Computed values

a film of largely disordered SrTa on ZrO₂, with 7 O/nm² at the interface was studied in r2SCAN (remark: a learned potential made the glass), where its work function of the parted electrode equals 2.905 eV.
a film of Ga₃Be on HfO₂ was studied in r2SCAN (remark: a learned potential made the glass), where its work function of the parted electrode equals 4.149 eV and its unrelaxed work of separation equals 1.794 J/m².
crystalline AlRe on amorphous HfO2 was studied in r2SCAN (remark: a learned potential made the glass), where its work function of the parted electrode equals 4.518 eV and its unrelaxed work of separation equals 2.213 J/m².
Within r2SCAN, a film of crystalline V₃AlC₄ on ZrO₂, with 4.5 O/nm² at the interface (remark: a learned potential made the glass) is found to have a work function of the parted electrode of 5.475 eV.
a film of crystalline Nb₃Ta on Al₂O₃, with 4.5 O/nm² at the interface was studied in r2SCAN (remark: a learned potential made the glass), where its work function of the parted electrode equals 4.566 eV and its unrelaxed work of separation equals 2.006 J/m².
Within r2SCAN, a film of crystalline Os₃W on ZrO₂, with 2 O/nm² at the interface (remark: a learned potential made the glass) is found to have a work function of the parted electrode of 5.336 eV and a unrelaxed work of separation of 2.278 J/m².
a film of Ru₃Mg on Al₂O₃ was studied in r2SCAN (remark: a learned potential made the glass), where its work function of the parted electrode equals 3.357 eV and its unrelaxed work of separation equals 2.010 J/m².
Within r2SCAN, a film of largely disordered Y₃Ta on HfO₂, with 4.5 O/nm² at the interface (remark: a learned potential made the glass) is found to have a work function of the parted electrode of 3.142 eV.
a film of crystalline Ta₃ScN₄ on HfSiO₄, with 4.5 O/nm² at the interface was studied in r2SCAN (remark: a learned potential made the glass), where its work function of the parted electrode equals 4.939 eV.
Within r2SCAN, a film of crystalline AlNb on Al₂O₃, with 4.5 O/nm² at the interface (remark: a learned potential made the glass) is found to have a work function of the parted electrode of 4.459 eV and a unrelaxed work of separation of 2.094 J/m².
a film of BiCd on Al₂O₃ was studied in r2SCAN (remark: a learned potential made the glass), where its work function of the parted electrode equals 4.066 eV and its unrelaxed work of separation equals 0.388 J/m².
Within r2SCAN, crystalline W3ZrC4 on amorphous HfO2 with 2 O/nm² between them (remark: a learned potential made the glass) is found to have a work function of the parted electrode of 5.424 eV and a unrelaxed work of separation of 3.427 J/m².
a film of crystalline MoWN₂ on ZrO₂ was studied in r2SCAN (remark: a learned potential made the glass), where its work function of the parted electrode equals 3.768 eV and its unrelaxed work of separation equals 2.426 J/m².
a film of largely disordered HfTl on HfO₂, with 2 O/nm² at the interface was studied in r2SCAN (remark: a learned potential made the glass), where its work function of the parted electrode equals 4.247 eV and its unrelaxed work of separation equals 3.364 J/m².
Within r2SCAN, a film of crystalline HfMoC₂ on HfO₂, with 4.5 O/nm² at the interface (remark: a learned potential made the glass) is found to have a work function of the parted electrode of 5.099 eV.
Within r2SCAN, a film of V₃Co on ZrO₂ (remark: a learned potential made the glass) is found to have a work function of the parted electrode of 3.917 eV and a unrelaxed work of separation of 3.766 J/m².
Within r2SCAN, a film of Mn₃Fe on HfO₂ (remark: a learned potential made the glass) is found to have a work function of the parted electrode of 4.313 eV and a unrelaxed work of separation of 2.898 J/m².
Within r2SCAN, a film of Ru₃Ti on HfO₂ (remark: a learned potential made the glass) is found to have a work function of the parted electrode of 4.013 eV and a unrelaxed work of separation of 2.722 J/m².
Within r2SCAN, a film of W₃Os on HfO₂ (remark: a learned potential made the glass) is found to have a work function of the parted electrode of 4.361 eV and a unrelaxed work of separation of 2.950 J/m².
Within r2SCAN, a film of crystalline Mo₃WN₄ on ZrO₂, with 7 O/nm² at the interface (remark: a learned potential made the glass) is found to have a work function of the parted electrode of 6.176 eV.
Within r2SCAN, a film of largely disordered Mg₃Hf on Al₂O₃, with 7 O/nm² at the interface (remark: a learned potential made the glass) is found to have a work function of the parted electrode of 3.345 eV.
Within r2SCAN, a film of Ir₃Tc on HfSiO₄ (remark: a learned potential made the glass) is found to have a work function of the parted electrode of 4.881 eV and a unrelaxed work of separation of 1.193 J/m².
Within r2SCAN, a film of crystalline HfVN₂ on ZrO₂, with 2 O/nm² at the interface (remark: a learned potential made the glass) is found to have a work function of the parted electrode of 4.429 eV and a unrelaxed work of separation of 3.614 J/m².
Within r2SCAN, a film of Ti₃Tl on Al₂O₃ (remark: a learned potential made the glass) is found to have a work function of the parted electrode of 3.703 eV and a unrelaxed work of separation of 1.599 J/m².